According to vdW-DF-cx, Sc2FeAl4Ga2 [I4/mmm] (using the Sc2FeAl4Si2 cell parameters) has an electronic DOS in a window of about ±0.2 eV centered on the Fermi energy of 0.497 states/eV per atom. According to SCAN, B19 WIr [Pmma] (+3.38% shear, axes [001] and [100]) has an electronic DOS in a window of about ±0.2 eV centered on the Fermi energy of 0.571 states/eV per atom and a Fermi-surface average of v_F of 5.590 10⁵ m/s.